{"compound": "amorphous SiO2 with 4.1 OH/nm²", "system": "RuO4 adsorbed on a full inhibitor layer of CF3COOH (bound by CF3COOH + OH* → C2O2F3* + H2O; 3.4 per nm²), less one molecule per cell,, slab cell with a surface area of 1.45 nm²", "method": "r2SCAN+rVV10", "remark": "one patch of a glass that a learned potential made; the slab has a lower form", "shortest distance from the molecule's Ru to the surface's O [Å]": 3.08, "height of the precursor's Ru above the undisturbed layer's top heavy atom [Å]": -1.6, "net Bader charge of the adsorbed molecule [e]": -0.01}